Calculated properties

Within r2SCAN, an O atom (bonded to 1 In, 1 Ga and 1 Zn; 3.37 Å from the defect) at an O vacancy holding two H (charge 0; as two H on metals; the missing O was bonded to 2 In and 1 Ga; nearest metals In at 2.0 Å, Ga at 2.0 Å, In at 2.9 Å, Ga at 3.6 Å and Ga at 3.9 Å) in a-InGaZnO₄ (remark: such values missed their lab check; a learned potential made the glass; includes a lasting rearrangement of the glass) is found to have a C_Q (e²qQ/h) of ¹⁷O of 5.92 MHz and an electric field gradient asymmetry parameter of 0.50.